r2SCAN+rVV10 gives TaHfTe [P4/nmm, No. 129] a heat of formation of -0.52 eV atom⁻¹.
r2SCAN+rVV10, for the best-conducting or the mean polarisation gives hexagonal CuS a lowest plasmon energy ħω_p (highest-conductivity or averaged polarization) of 1.78 eV.
a learned potential, harmonic, on a structure that the potential relaxed and DFT didn't predicts that Sn2Na2O3 [I213, No. 199] (element: Na) has a MLIP-predicted lowest ω_opt(Γ) (< 0 if imaginary) of 73 cm^-1, a highest Γ-point phonon frequency without LO-TO splitting (machine-learning potential) of 638 cm^-1, a phonon ω_min over cell-doubling q (ML potential, < 0 if imaginary) of 39 cm^-1, an imaginary soft-mode frequency from an ML potential (most negative value, 0 if none) of 0 cm^-1, a highest phonon frequency from a machine-learned interatomic potential of 712 cm^-1 and a first moment of the normalised phonon DOS from a machine-learned potential of 227 cm^-1.
r2SCAN+rVV10 gives LaAsS [Pnma, No. 62] an average volume per atom of 23.7 Å3/atom.